Calculated properties

Task: estimate the GGA-PBEsol result for CaMnRuSi$_2$ (space group I$\bar{4}$m2).
Answer: DOS near E$_F$ (about ±0.2 eV) 0.461 states/eV per atom, near-E$_F$ spin polarization 2.09 %, Hill-averaged shear modulus G$_H$ 64.74 GPa, Young's modulus E in the Hill approximation 164.6 GPa, elastic stiffness coefficient c$_{11}$ 187.1 GPa and elastic stiffness coefficient c$_{12}$ 91.95 GPa